Calculations on tetragonal ordered Cd0.5Zn0.5S (#122) with r²SCAN yield a r2SCAN gap without the coupling of 1.98 eV.
Calculations on cubic La3RuBr3 (#214) with r2SCAN+rVV10 yield a wavelength (dip in reflectance) of 440 nm and a reflectance (dip in reflectance) of 26 %.
With r2SCAN+U, we obtain for orthorhombic NaTi2O4 (#62) a unscreened plasma energy of free electrons of 1.66 eV, a least unscreened plasma energy over polarisations of 0.19 eV, a lowest plasmon of 1.24 eV, an interband onset of 0.93 eV, a width of clear window above plasmon of 0.00 eV and a sunlight absorbed by an opaque piece of 82 %.
Calculations on Ta4Nb3Au (Pmmm) with r²SCAN yield a plasma frequency of 5.10 eV, a rms Fermi velocity of 4.64 ×10⁵ m/s, a resistivity times mean free path of 9.29 ×10⁻¹⁶ Ω m², a lowest plasma frequency of 4.30 eV, a highest plasma frequency of 5.86 eV and a resistivity times mean free path along best axis of 7.10 ×10⁻¹⁶ Ω m².
Calculations on rhombohedral Mg4CuZn2 (#166) with r²SCAN yield a states at the Fermi level of 0.32 per eV per atom.
Calculations on MgPdAg2 (P4/mmm) with r²SCAN yield a nearest neighbours (Ag–Ag) of 2.81 Å and a nearest neighbours (Mg–Pd) of 2.81 Å.
Calculations on tetragonal LiCuNiF6 (#102) with r2SCAN+U yield an electrons per atom (filled shells, Cu 3d) of 8.7, a band centre from the valence band top (filled shells, Cu 3d) of -5.12 eV, an electrons per atom (filled shells, Ni 3d) of 8.1, a band centre from the valence band top (filled shells, Ni 3d) of -1.42 eV, an electrons per atom (filled shells, F 2p) of 5.7 and a band centre from the valence band top (filled shells, F 2p) of -2.69 eV.
Calculations on hexagonal LaPd2In (#194) with r²SCAN yield a reflectance (450 nm) of 37 %, a reflectance (550 nm) of 32 %, a reflectance (633 nm) of 55 % and a reflectance (650 nm) of 59 %.
With HSE06, we obtain for NdIBr2 (C2/m) (remark: 4f levels left out) a calculated band gap of 3.97 eV.
Calculations on hexagonal SrZnSi (#194) with r²SCAN yield a quadrupole coupling size (Zn) of 35.2 MHz, a highest NQR line (Zn) of 10.6 MHz, a field gradient Vzz (Si) of -0.44 ×10²¹ V/m² and a field gradient's asymmetry (Si) of 0.00.
Calculations on orthorhombic YCuSnTe3 (#62) with r2SCAN+rVV10 yield a calculated least direct gap with spin-orbit coupling of 1.09 eV.
With r²SCAN, we obtain for monoclinic CuAsOSe (#4) a gap slope with pressure of -57.5 meV/GPa, a calculated gap slope with log volume of 1.27 eV, a calculated least direct gap slope with log volume of 1.14 eV and a hydrostatic bulk modulus of 22.1 GPa.
With r2SCAN+rVV10, we obtain for orthorhombic Cu2HgGeTe2Se2 (#42) a mean Bader basin volume (Cu) of 16.0 Å³, a mean Bader basin volume (Hg) of 27.4 Å³, a mean Bader basin volume (Ge) of 18.9 Å³, a mean Bader basin volume (Te) of 34.3 Å³ and a mean Bader basin volume (Se) of 28.5 Å³.
With r²SCAN, we obtain for orthorhombic NaSc(BH4)4 (#63) a mean Bader charge (Na) of 0.91 e, a mean Bader charge (Sc) of 1.95 e, a mean Bader charge (B) of 1.75 e and a mean Bader charge (H) of -0.62 e.
With r2SCAN+rVV10, we obtain for trigonal KNaPaCl6 (#163) a quadrupole coupling size (Na) of 0.228 MHz, a highest NQR line (Na) of 0.114 MHz, a field gradient Vzz (Cl) of 3.03 ×10²¹ V/m², a field gradient's asymmetry (Cl) of 0.64, a quadrupole coupling size (Cl) of 5.99 MHz and a highest NQR line (Cl) of 3.19 MHz.
Calculations on tetragonal Zr5Mn4In (#123) with r²SCAN yield a shear modulus of 48.4 GPa, a Young's modulus of 122 GPa, a Poisson ratio of 0.26, a density of 6.67 g/cm³, a hydrostatic bulk modulus of 84.3 GPa and a universal anisotropy index of 0.68.
With r²SCAN, we obtain for monoclinic Fe4P3 (#12) an elastic constant (C46) of 18.3 GPa.
Calculations on monoclinic RbNpTiO5 (#15) with r2SCAN+U yield a site moments (Np) of 1.81 μB.
Calculations on VRh3Pt12 (P4/mmm) with r²SCAN yield a nearest neighbours (Pt–Pt) of 2.73 Å, a nearest neighbours (V–Pt) of 2.73 Å and a nearest neighbours (Rh–Pt) of 2.74 Å.
With r2SCAN with spin–orbit coupling, we obtain for monoclinic C4H16I4N2O2Pb (#14) a valence spin splitting of 0.00 meV, a valence spin splitting coefficient α of 0.00 eV Å, a conduction spin splitting of 0.00 meV and a conduction spin splitting coefficient α of 0.00 eV Å.
With r²SCAN, we obtain for orthorhombic GaSn (#59) a width of hyperbolic range of 0.00 eV and a mean interband ε2 from 800 to 2500 nm of 60.
Calculations on Y2Co2Cu (Immm) with r²SCAN yield an electrons per atom (filled shells, Y 4d) of 2.2, a band centre from the Fermi level (filled shells, Y 4d) of -2.13 eV, an electrons per atom (filled shells, Co 3d) of 7.8, a band centre from the Fermi level (filled shells, Co 3d) of -2.05 eV, an electrons per atom (filled shells, Cu 3d) of 9.7 and a band centre from the Fermi level (filled shells, Cu 3d) of -3.32 eV.
Calculations on Zr2TiN2 (C2/m) with r²SCAN yield a states at the Fermi level per eV per atom of its element (Zr 4d) of 0.46, a states at the Fermi level per eV per atom of its element (Ti 3d) of 0.63 and a states at the Fermi level per eV per atom of its element (N 2p) of 0.062.
With HSE06, we obtain for triclinic C12H18O2S (#2) a calculated least direct gap of 5.25 eV and a calculated band gap with spin-orbit coupling of 5.22 eV.
With HSE06, we obtain for tetragonal strontium hexafluoroarsenate (#122) a calculated band gap of 8.26 eV.
Calculations on CsMnP6O18 (P-1) with r2SCAN+U yield a field gradient Vzz (Cs) of -8.39 ×10²¹ V/m², a field gradient's asymmetry (Cs) of 0.83, a quadrupole coupling size (Cs) of 0.696 MHz, a highest NQR line (Cs) of 0.138 MHz, a field gradient Vzz (Mn) of -2.93 ×10²¹ V/m² and a field gradient's asymmetry (Mn) of 0.38.
Calculations on monoclinic CuCrTe4 (#10) with r2SCAN+rVV10 yield a states at the Fermi level per eV per atom of its element (Cu 3d) of 0.14, a states at the Fermi level per eV per atom of its element (Cr 3d) of 0.27, a states at the Fermi level per eV per atom of its element (Te 5s) of 0.013 and a states at the Fermi level per eV per atom of its element (Te 5p) of 0.26.
With r²SCAN, we obtain for YRu4P3 (P4/mmm) a permittivity at 633 nm (ε1) of 5.4 and a permittivity at 633 nm (ε2) of 13.
With r²SCAN, we obtain for Y3IrPt2Sn3 (P-62m) a unscreened plasma energy of free electrons of 3.59 eV, a least unscreened plasma energy over polarisations of 3.06 eV, a lowest plasmon of 14.93 eV, a sunlight absorbed by an opaque piece of 53 %, a daylight through a 10 nm film of 25 % and a width of hyperbolic range of 0.00 eV.
With r²SCAN, we obtain for tetragonal PdAg2Zn (#123) a plasma frequency of 6.26 eV, a rms Fermi velocity of 10.6 ×10⁵ m/s, a resistivity times mean free path of 14.3 ×10⁻¹⁶ Ω m², a lowest plasma frequency of 4.78 eV, a highest plasma frequency of 6.88 eV and a resistivity times mean free path along best axis of 12.5 ×10⁻¹⁶ Ω m².
Calculations on orthorhombic Zr2TiAg2 (#65) with r²SCAN yield a permittivity at 633 nm (ε1) of -1.4 and a permittivity at 633 nm (ε2) of 32.
Calculations on monoclinic Ag7Au4Sb (#12) with r²SCAN yield a plasma frequency of 5.97 eV, a rms Fermi velocity of 10.0 ×10⁵ m/s, a resistivity times mean free path of 14.4 ×10⁻¹⁶ Ω m², a lowest plasma frequency of 5.61 eV, a highest plasma frequency of 6.16 eV and a resistivity times mean free path along best axis of 13.7 ×10⁻¹⁶ Ω m².